DFT results

When Ir<sub>3</sub>Fe<sub>13</sub> (space group P4/mmm) is calculated with HSE06, the magnetization M is 2.59 Bohr magnetons per atom.
We ran PET-OMat-S (machine-learned potential) on FePd6Zn5 (space group C2/m) and found that its Hill shear modulus is 47.13 GPa, its isotropic Young's modulus in the Voigt–Reuss–Hill (VRH) scheme is 127.3 GPa, its ν<sub>VRH</sub> is 0.351, its polycrystalline longitudinal sound velocity is 4.572 km/s, its transverse sound velocity v<sub>t</sub> of the polycrystalline aggregate is 2.191 km/s and its Debye temperature derived from elastic moduli is 301.5 K.
We ran r²SCAN+D3(BJ)-ATM on the neutral Cd vacancy (V<sub>Cd</sub>) in CdFr<sub>2</sub>Se<sub>2</sub> (space group Ibam) (30-atom supercell, elemental reference states) (remark: doubtful: it includes the strain energy of another functional's geometry) and found that its formation enthalpy is 3.61 eV.
We ran r2SCAN on neutral I on the Pb site (I<sub>Pb</sub>) in CsPbI<sub>3</sub> (caesium lead iodide) (space group Cmcm) (30-site supercell) and found that its calculated energy separation between the highest filled and lowest empty states is 0.000 eV.
We ran MS2 on the (010) surface of MgCdS2 (space group Pmmn) (7.9 Å film) and found that its EA is 3.90 eV.
We ran rVV10 on C<sub>3</sub>NH<sub>5</sub>Br (space group P-1) (remark: doubtful) and found that its hole effective mass (harmonic mean over directions) is 3.702 mₑ.
We ran HSE06 on an Ag dopant on a Mn site (Ag<sub>Mn</sub>) in GaMnGe (space group P4/nmm) (on 1 of 8 sublattice sites) (remark: doubtful) and found that its total magnetic moment per cell is 26.78 μ_B.
We ran r²SCAN+D3(BJ) on a (100)-oriented surface of Al<sub>3</sub>Ir (space group P4<sub>2</sub>/mnm) (d<sub>slab</sub> = 13.1 Å) and found that its surface formation energy is 2.27 J m-2.
When a (10-10)-oriented surface of Al<sub>5</sub>Ga (space group P-3m1) (d<sub>slab</sub> = 4.9 Å) is calculated with r2SCAN, the electronic density of states near the Fermi level (within about 0.2 eV) is 0.472 states/eV per atom.
When Cu2TeBr6 (space group R-3) is calculated with LDA, the CBM effective mass is 0.55 mₑ.
We ran PBEsol on the neutral S vacancy (V<sub>S</sub>) (site 1 of 3) in Ge<sub>7</sub>S<sub>3</sub>Se<sub>4</sub> (space group Cm) (42-site supercell) and found that its average nearest-neighbor outward relaxation at the defect site is -0.175 Å and its largest host-atom relaxation distance is 0.506 Å.
When Zn<sub>3</sub>Pd<sub>8</sub> (space group C2/m) is calculated with r2SCAN, the electronic density of states near the Fermi level (within about 0.4 eV) is 0.721 states/eV per atom.
When a (10-11)-oriented surface of Sr<sub>4</sub>S<sub>3</sub> (space group R-3m) (d<sub>slab</sub> = 10.9 Å) is calculated with LDA, the electronic density of states near the Fermi level (within about 0.2 eV) is 0.378 states/eV per atom.
When a Na dopant on a Cd site (Na<sub>Cd</sub>) in CdPb<sub>3</sub>S<sub>2</sub>Te<sub>2</sub> (space group Pm) (on 1 of 4 sublattice sites) is calculated with PET-OMAD-S (machine-learned potential), the substitution energy is -1.11 eV.
When a 2D form of HfS6SnTi is calculated with HISS+SOC, the E<sub>vac</sub> − E<sub>VBM</sub> is 7.34 eV.
We ran MS-PBEl on SnAg<sub>2</sub>Se<sub>3</sub> (space group Fdd2) (remark: doubtful: it includes the strain energy of another functional's geometry) and found that its formation energy is -0.18 eV/atom.
When Al<sub>3</sub>RuNb<sub>2</sub> (space group P6<sub>3</sub>/mmc) is calculated with r²SCAN+SOC, the electronic density of states near the Fermi level (within about 0.4 eV) is 0.621 states/eV per atom.
We ran PBEsol on SnAu<sub>2</sub>SrSe<sub>2</sub>S<sub>2</sub> (space group C2) and found that its hole effective mass (harmonic mean over directions) is 0.557 mₑ.
We ran optB86b-vdW on an Al dopant on a Cu site (Al<sub>Cu</sub>) in chalcopyrite CuBSe<sub>2</sub> (on 1 of 10 sublattice sites) (remark: doubtful: the moment doesn't fit the electron count, so bands are partly filled on this k-mesh) and found that its total magnetic moment per cell is 0.784 μ_B and its largest local magnetic moment (spin contribution) is 0.083 μ_B.
When ordered CdSe<sub>0.25</sub>S<sub>0.75</sub> (space group P-43m) is calculated with LDA (remark: doubtful: it includes the strain energy of another functional's geometry), the ΔE<sub>mix</sub> vs. F-43m CdS and F-43m CdSe is 4.731 meV per atom.
We ran HSE06 on a (100) film of Au8Ag3 (about 13 Å thick ({510} on the underlying cubic axes), with Cu for the outermost Au) and found that its calculated E<sub>g</sub> is 0.00 eV.
We ran HSE06 on ordered Sr<sub>0.5</sub>Ca<sub>0.5</sub>Mg<sub>0.25</sub>Zn<sub>0.75</sub> (space group Fmmm) (remark: doubtful: it includes the strain energy of another functional's geometry) and found that its formation energy is -0.12 eV/atom.
When a Sn dopant on a Ge site (Sn<sub>Ge</sub>) in Sc<sub>5</sub>Ge<sub>3</sub> (space group P6<sub>3</sub>/mcm) (on 1 of 12 sublattice sites) is calculated with r²SCAN+D3(BJ), the electronic density of states near the Fermi level (within about 0.4 eV) is 0.573 states/eV per atom.
When BiSbSSe<sub>2</sub> (space group P2/m) is calculated with r²SCAN+D3(BJ), the formation energy is -0.38 eV/atom.